First-principles data

Compound; Case; Method; Remark; Result
nitrogen replacing one silicon atom in the topmost atomic plane of the nickel/silicon-terminated (111) surface of NiSi; shortest axis b, longest axis c, nitrogen relaxes out of the lattice site; r²SCAN+rVV10 on rescaled rev-vdW-DF2 geometries; the same calculation in rev-vdW-DF2 missed its lab check on pure metals; "substitution energy of N for Si (N referenced to gas-phase NH3 minus 3/2 H2, Si to solid Si) 1.50 eV; impurity segregation energy, E(this site) − E(same site type 4.9 Å deep) -2.54 eV"
one arsenic atom incorporated on the aluminum sublattice of IrAl at 4.4 Å below the Al/Ir-terminated (110) face; -; RPBE on rescaled rev-vdW-DF2 geometries; the same calculation in rev-vdW-DF2 missed its lab check on pure metals; substitution energy of As for Al (As referenced to gas-phase AsH3 minus 3/2 H2, Al to solid Al) 3.05 eV
one boron atom incorporated in MnP-type RhSi at the rhodium lattice site 0.8 Å below the (011) surface terminated by silicon; shortest axis b, longest axis c, boron relaxes out of the lattice site; r²SCAN+rVV10 on rescaled rev-vdW-DF2 geometries; the same calculation in rev-vdW-DF2 missed its lab check on pure metals; "substitution energy of B for Rh (B referenced to gas-phase BH3 minus 3/2 H2, Rh to solid Rh) 2.09 eV; impurity segregation energy, E(this site) − E(same site type 3.3 Å deep) -0.60 eV"
one silver atom incorporated on the molybdenum sublattice of tetragonal MoSi2 at 3.1 Å below the silicon-terminated (112) face; -; BEEF-vdW on rescaled rev-vdW-DF2 geometries; the same calculation in rev-vdW-DF2 missed its lab check on pure metals; "ΔE_sub (Ag from Ag(s), Mo to Mo(s)) 3.37 eV; impurity segregation energy, E(this site) − E(same site type 5.0 Å deep) -0.55 eV"
Ir(111) with one Ir atom 2.2 Å below the surface replaced by W; -; BEEF-vdW on rescaled rev-vdW-DF2 geometries; the same calculation in rev-vdW-DF2 missed its lab check on pure metals; "ΔE_sub (W from W(s), Ir to Ir(s)) -1.72 eV; impurity segregation energy, E(this site) − E(same site type 4.4 Å deep) -0.49 eV"
P in place of one Cu atom 5.4 Å below the Cu(100) surface; -; BEEF-vdW on rescaled rev-vdW-DF2 geometries; the same calculation in rev-vdW-DF2 missed its lab check on pure metals; substitution energy of P for Cu (P referenced to gas-phase PH3 minus 3/2 H2, Cu to solid Cu) -0.01 eV
one aluminum atom incorporated on the silicon sublattice of CoSi2 at 1.9 Å below the Co/Si-terminated (110) face; -; rev-vdW-DF2; this method missed its lab check on pure metals; "ΔE_sub (Al from Al(s), Si to Si(s)) 0.05 eV; impurity segregation energy, E(this site) − E(same site type 3.8 Å deep) 0.02 eV"
B in place of one Al atom 5.8 Å below the Al-terminated RuAl(100) surface; -; r²SCAN+rVV10 on rescaled rev-vdW-DF2 geometries; the same calculation in rev-vdW-DF2 missed its lab check on pure metals; substitution energy of B for Al (B referenced to gas-phase BH3 minus 3/2 H2, Al to solid Al) 1.27 eV